Computed values

methylated a-SiO2 slab modeling SiOCH, bearing 2.8 Si-CH3 groups and 1.4 OH groups per nm², reaction O-H* + Zr(NMe2)4 → O-Zr(NMe2)3* + HNMe2 (Zr(NMe2)4 = tetrakis(dimethylamido)zirconium), supercell area 1.45 nm², p_gas = 10 Pa; transition-state theory on HSE06-D3(BJ)//r2SCAN+rVV10 (remark: not checked against measurements; an upper limit; one patch of a glass that a learned potential made; the slab may have a lower form); Ea for desorption of the gaseous product (Arrhenius, 250 °C) 0.54 eV; common logarithm of k_des in s⁻¹ for the volatile product at 250 °C 12.3